Simulation summary

We ran DFT-PBE on a (110) slab of chalcopyrite CdSiAs$_2$ (8.5 Å thick) and found that its surface energy is 0.5 J/m2.
When a (0001) film of HfSn2 (about 13 Å thick, with Pb for the outermost Sn) is calculated with DFT-PBEsol, the mean density of states in a window of roughly ±0.2 eV centred on E$_F$ is 0.676 states/eV per atom.
When a nanosheet of indium gallium selenide In$_5$GaSe$_6$ [#8] (2-layer stack) is calculated with PBE+D3(BJ) (remark: doubtful), the ionization potential is 5.7 eV.
We ran DFT-PBEsol on the (11-20) surface of Nb2CoCuSn2 [P3m1] (6.5 Å film) and found that its avg. NN distance r$_{NN}$ is 2.556 angstrom, its slab thickness d between the centres of the outermost atoms is 4.823 angstrom and its shortest interatomic distance d$_{min}$ is 2.375 angstrom.
When Mg$_3$Se$_2$S [#36] is calculated with MACE-MPA-0 (machine-learned potential), the formation energy per atom is -1.3 eV per atom.
When a (11$\bar{2}$0) slab of sodium bismuth selenide NaBiSe$_2$ [#160] (7.4 Å thick) is calculated with DFT-PBEsol, the ionization potential is 5.1 eV.
When Zn on the Li site (ZnLi) in LiPd$_2$Sn intermetallic [#225] (1/8 substitution) is calculated with DFT-PBEsol, the mean density of states in a window of roughly ±0.4 eV centred on E$_F$ is 0.402 states/eV per atom.
When Cr on the W site (CrW) (next to 4 S and 2 Se) in ordered WS$_{1.5}$Se$_{0.5}$ [#12] (1/8 substitution) is calculated with PBE+D3(BJ) (remark: doubtful), the energy of substitution is 0.5 eV.
We ran DFT (r2SCAN) on Ag5InSn2 [Pmm2] and found that its mean density of states in a window of roughly ±0.4 eV centred on E$_F$ is 0.279 states/eV per atom.
When a neutral O vacancy (next to 2 Hf and 1 Sn) in Hf2SnGeO8 [Immm] (36-atom cell) is calculated with DFT (r2SCAN), the average outward breathing displacement of the defect's nearest neighbours is -0.073 angstrom and the largest displacement of a host atom is 0.537 angstrom.
We ran DFT-PBEsol on a neutral Nb vacancy in VNbC2 [P-6m2] (36-atom cell) (remark: doubtful) and found that its total spin magnetic moment of the cell is 0.029 μ_B and its spin polarization near the Fermi level is 1.36 %.
We ran DFT (LDA) on CdGeI$_4$ [#6] (remark: doubtful: it includes the strain energy of another functional's geometry) and found that its formation energy per atom is -0.8 eV per atom.